{"compound": "As4S4", "space_group": "C2/c", "method": "r²SCAN+rVV10", "electron effective mass m* [m₀]": 1.20}